First-principles data

ordered CdSnS1.5Se0.5 (Pm, No. 6) | PBEsol | average of the 6 shortest interatomic distances from the Cd site: 2.752 Å
Cd3 S2 Se1 Sn3 Te3 (Cm, No. 8) | rVV10 | average of the 6 shortest interatomic distances from the Cd site: 2.978 Å
Cd4 Cu1 Ga1 O6 (P2/m, No. 10) | PBEsol | average of the 6 shortest interatomic distances from the Cd site: 2.355 Å
Cd2FeO6, sheet | PBEsol (remark: doubtful) | average of the 6 shortest interatomic distances from the Cd site: 2.210 Å